When Al4P2AsSb in Pmm2 (+1% [100] uniaxial strain) is calculated with PBE (remark: doubtful), the ε∞ (isotropic average) is 9.645 and the orientationally averaged refractive index in the long-wavelength limit is 3.106.

We ran PBEsol on GeSi7 in R3m (+1.6% isotropic strain within the (0001) plane) and found that its hole effective mass mh* harmonically averaged over directions is 0.209 m₀, its strain energy per atom is 6.681 meV/atom and its average in-plane normal stress (+ tensile, − compressive) is 3.206 GPa.